First-principles data

crystal  space group  functional  remark  energy of mixing from ScAlN2 and ScGaN2 in the P4/mmm structure [meV/atom]
Sc3Al2GaN6  C2/m  RPBE  doubtful: it includes the strain energy of another functional's geometry  -0.005